First-principles data

compound	system	theory	remark	Fermi contact term of the ¹¹⁹Sn hyperfine interaction [MHz]	anisotropic ¹¹⁹Sn hyperfine coupling constant b (A∥ = a + 2b) [MHz]
tetragonal rutile tin dioxide	Rh replacing Sn (Rh<sub>Sn</sub>), charge +1, spin 1, about D2h symmetry, nucleus: Sn with 6 O at 2.06 to 2.08 Å, 5.87 Å from the atom with the most spin, mean of 4 alike	PBEsol on HSE06 geometries	the isotropic part lacks core polarization	2.78	-0.55